DFT results

## amorphous oxide with a metal composition of In:Ga:Zn = 4:2:3, In atom (bonded to 5 O; 2.64 Å from the defect) at interstitial H (charge -1; as a hydroxyl; nearest metals Zn at 2.6 Å, In at 2.6 Å, In at 2.7 Å, Ga at 2.8 Å and Ga at 3.1 Å)
HSE06 on r2SCAN geometries results
remark: such values missed their lab check, which had only other elements; a learned potential made the glass; it may ionize in a larger cell; metals trap two of the electrons, and in HSE06 such forms are almost never as stable as charge +1
¹¹⁵In NQCC (C_Q): 205 MHz